First-principles data

LAK + Landauer transport predicts that boron at a Σ3 (110) twist grain boundary in body-centered cubic molybdenum (interstitial solute, 2.37×10¹⁴ atoms/cm²) (remark: the same calculation in r2SCAN missed its lab check on pure metals' clean boundaries; may not be converged) has a solute-induced increase in specific grain boundary resistance of 0.086 fΩ m², an areal resistance of 0.877 fΩ m², an average reflection probability R of 49.4 % and an area-normalised Landauer conductance, G/A of 0.5630 ×10¹⁵ S/m².
LAK + Landauer transport gives Sc at the symmetric tilt GB in hcp Ru with boundary plane (10-11) and tilt axis [1-210] (substituted for Ru, areal solute concentration 1.52 atoms/nm²) (remark: the same calculation in r2SCAN missed its lab check on pure metals' clean boundaries; may not be converged) a solute-induced increase in specific grain boundary resistance of 0.153 fΩ m², an areal resistance of 0.441 fΩ m², an average reflection probability R of 41.8 % and an area-normalised Landauer conductance, G/A of 0.9478 ×10¹⁵ S/m².